## WZ indium monoarsenide
PET-OMAD-S (machine-learned potential) results
ΔH_f: -0.19 eV/atom
experiment: InAs (F-43m): formation enthalpy = -58.6 kJ/mol (298 K)

## CdMgAuSn in F-43m
PW91 results
average DOS within approximately ±0.2 eV of the Fermi level: 0.474 states/eV per atom
average electron speed at the Fermi level: 10.57 10⁵ m/s

## orthorhombic-I zirconium(IV) oxide, on the lattice of TiO2
HSEsol results
calculated VBM–CBM gap: 4.96 eV
experiment: ZrO2 (phase not stated): band gap = 5.8 eV (gate oxide)

## CsCdAs3O6 in R3
r2SCAN+D3(BJ) results
remark: doubtful
m_h* (harmonic average over directions): 1.071 m₀

## VTe2, sheet
DFT-PBEsol results
maximum site-projected spin moment: 0.877 μB

## 4H-copper in P63/mmc
DFT-PBEsol results
total DOS at the Fermi energy: 0.295 states/eV per atom
average electron speed at the Fermi level: 10.05 10⁵ m/s

## Zr2Zn in I4/mmm
DFT-PBE results
bulk modulus B_0: 98 GPa

## Ca3PbS in Pm-3m, at 1 GPa
RPBE+D3 results
volume per atom: 30.2 Å3/atom

## Ba3ZrHf2O9 in P4/mmm, -0.5% biaxial strain in the (001) plane
DFT-PBEsol results
remark: without LO-TO splitting
top zone-centre optical mode: 727 cm^-1

## Ba3Mg2Bi3 in P-4m2
PBE+D3 results
remark: doubtful: the average over energy may be far from the value at the Fermi level itself, and can even change the other way
average DOS within approximately ±0.2 eV of the Fermi level: 0.386 states/eV per atom

## Li2AuSn in F-43m, on the lattice of Li2AuGe
PBEsol+D3(BJ) results
calculated VBM–CBM gap: 0.00 eV

## L21 Ni2ZnGe
PBE+SOC results
average DOS within approximately ±0.2 eV of the Fermi level: 0.472 states/eV per atom
average electron speed at the Fermi level: 6.402 10⁵ m/s

## KLaTi2O6 in Pmm2
DFT-PBEsol results
volume per atom: 11.9 Å3/atom

## LaGdV2O6 in P4/mmm
DFT-PBE results
remark: not the ground state; doubtful
average DOS within approximately ±0.2 eV of the Fermi level: 0.849 states/eV per atom
spin polarisation of the electronic states near the Fermi level: 0.11 %
maximum site-projected spin moment: 6.678 μB

## ordered Hf0.5Ti0.5OsAs in Amm2, +0.5% biaxial strain in the (100) plane
DFT (LDA) results
remark: doubtful: the average over energy may be far from the value at the Fermi level itself, and can even change the other way
average DOS within approximately ±0.4 eV of the Fermi level: 0.586 states/eV per atom

## antifluorite sodium monosulfide in Fm-3m, +1.6% biaxial strain in the (001) plane
DFT (LDA) results
frequency of the lowest Γ-point optical mode (negative values denote imaginary frequencies): 188.2 cm^-1